Calculated properties

* Si/Ti-terminated Ti$_{5}$Si$_{3}$(0001) with one Si atom 5.1 Å below the surface replaced by Ir: r2SCAN+rVV10 on rescaled rev-vdW-DF2 geometries (remark: the same calculation in rev-vdW-DF2 missed its lab check on pure metals; the slab may have a lower magnetic state; run without spin, though it may be magnetic) substitution energy E$_{sub}$ (Ir on the Si site, elemental solid reference states) 0.72 eV